{"compound": "CdTe", "space_group": "F-43m", "system": "Na on Cd's site at the Cd core of the Frank partial of interstitial type, Burgers vector 1/3⟨111⟩, line along ⟨110⟩, fault plane (111), lowest core structure found, one defect per 18.5 Å of line", "method": "r²SCAN", "nearest-neighbor distance of Na at the dislocation core, charge state +1 [Å]": 3.05, "net atomic charge of Na at the dislocation core from Löwdin population analysis, charge state +1 [e]": 0.66, "separation between the most favourable binding site and the centre of the dislocation core in charge state +1 [Å]": 0.9, "excess Voronoi volume, in the undecorated dislocation core, of the lowest-energy site for defect charge +1 [%]": -5.1}